formula & system & theory & remark & result \\
\hline
bare Ru(0001) & C atom (bonded to 3 C, and to Ru of the surface) of intact adsorbed benzaldehyde, coverage 0.99 per nm² & r2SCAN ΔSCF on r2SCAN+rVV10 geometries & its lab check passed, but had no case like this & E_B(C 1s) (E_F = 0, calibrated to one experimental line) 284.75 eV \\
am-HfO2 with a surface OH concentration of 6.7 per nm² & C atom (bonded to 2 N, and to Hf of the surface) of intact adsorbed 1,3-dimethylimidazol-2-ylidene, θ = 0.84 nm⁻² & PBEsol ΔSCF on r2SCAN+rVV10 geometries & its lab check passed, but had no case like this; one small patch, and a learned potential made the glass & E_B(C 1s) (adsorbate-free surface E_vac = 0, calibrated to one experimental line) 290.29 eV \\
bare Mo(110) & C atom (in C2H6Si; bonded to 3 H and Si) of the adsorbed product of the step SiMe3* → SiMe2* + Me* (earlier: SiMe3(NMe2) dissociates at its bond to NMe2), coverage 0.89 per nm² & r2SCAN ΔSCF on r2SCAN+rVV10 geometries & its lab check passed, but had no case like this; the product may have lower forms & E_B(C 1s) (E_F = 0, calibrated to one experimental line) 283.94 eV \\
(101) face of alpha-cristobalite SiO2 carrying 4.9 hydroxyls per square nanometre as single silanols & C atom (in C6H15HfO3; bonded to 3 H and C; one of 4 alike) of the adsorbed product of the step O-Hf(OiPr)3* + H2O → O-Hf(OH)(OiPr)2* + iPrOH (earlier: Hf(OiPr)4 monomer binds at O-H and loses OiPr as iPrOH), θ = 0.61 nm⁻² & PBEsol ΔSCF on r2SCAN+rVV10 geometries & its lab check passed, but had no case like this; the product may have lower forms & E_B(C 1s) (adsorbate-free surface E_vac = 0, calibrated to one experimental line) 290.02 eV \\
hydroxylated monoclinic ZrO2(-111) surface (4.5 bridging OH/nm²) & C atom (in C9H24HfN3; bonded to 3 H and C; one of 3 alike) of the adsorbed product of the step O-H* + Hf(NEtMe)4 → O-Hf(NEtMe)3* + HNEtMe, θ = 0.75 nm⁻² & r2SCAN ΔSCF on r2SCAN+rVV10 geometries & its lab check passed, but had no case like this; the product may have lower forms & E_B(C 1s) (adsorbate-free surface E_vac = 0, calibrated to one experimental line) 289.53 eV \\
am-Al2O3 with a surface OH concentration of 7.2 per nm² & C atom (bonded to 3 H and Si; one of 3 alike) of intact adsorbed SiMe3(OEt), θ = 0.90 nm⁻² & r2SCAN ΔSCF on r2SCAN+rVV10 geometries & its lab check passed, but had no case like this; one small patch, and a learned potential made the glass; the surface is metastable, as it has a lower form & E_B(C 1s) (adsorbate-free surface E_vac = 0, calibrated to one experimental line) 289.80 eV \\
clean NiSi(010) surface (indexed in Pnma with b as the shortest axis) & C atom (bonded to 3 H and C; one of 2 alike) of intact adsorbed HNEt2, θ = 0.89 nm⁻² & r2SCAN ΔSCF on r2SCAN+rVV10 geometries & its lab check passed, but had no case like this; the thin slab distorts; the surface is metastable, as it has a lower form; the hole is probably overscreened in this small cell & E_B(C 1s) (E_F = 0, calibrated to one experimental line) 285.45 eV \\
gaseous tris(acetylacetonato)rhodium (Rh(acac)3) & C atom (bonded to 3 H and C; one of 6 alike), molecule in vacuo & PBEsol ΔSCF on r2SCAN+rVV10 geometries & its lab check passed, but lacked some of these elements & C 1s BE (vs. E_vac, one-point calibration to experiment) 290.35 eV; XPS chemical shift of C 1s vs. C bonded to 4 H in CH4(g) -0.49 eV \\
clean AlN(10-10) surface & C atom (in CH3In; bonded to 3 H and In) of reacted InMe3 (split into CH3In (on N) and 2 × CH3 (on Al)), θ = 1.08 nm⁻² & HSE06 ΔSCF on r2SCAN+rVV10 geometries & its lab check passed, but had no case like this; other products may be lower & E_B(C 1s) (adsorbate-free surface E_vac = 0, calibrated to one experimental line) 289.54 eV \\
bare C54-TiSi2(001) & C atom (bonded to H and 2 C; one of 4 alike) of intact adsorbed CoCp2, coverage 0.64 per nm² & PBEsol ΔSCF on r2SCAN+rVV10 geometries & its lab check passed, but had no case like this; the thin slab distorts; the surface is metastable, as it has a lower form; partly dissociated, with a bond stretched by over 18%; a charge-transfer final state, so the main line may lie higher & E_B(C 1s) (E_F = 0, calibrated to one experimental line) 283.79 eV \\
bare Si(100), with buckled dimers (p(2×2)) & C atom (in C2H6ClSi; bonded to 3 H and Si; one of 2 alike) of reacted SiMe2Cl2 (split into C2H6ClSi (on Si) and Cl (on Si)), coverage 0.85 per nm² & HSE06 ΔSCF on r2SCAN+rVV10 geometries & its lab check passed, but had no case like this; other products may be lower & E_B(C 1s) (adsorbate-free surface E_vac = 0, calibrated to one experimental line) 289.27 eV \\
clean MgO(100) surface & C atom (bonded to 3 H and N; one of 8 alike) of intact adsorbed Hf(NMe2)4, θ = 0.71 nm⁻² & HSE06 ΔSCF on r2SCAN+rVV10 geometries & its lab check passed, but had no case like this & E_B(C 1s) (adsorbate-free surface E_vac = 0, calibrated to one experimental line) 290.03 eV \\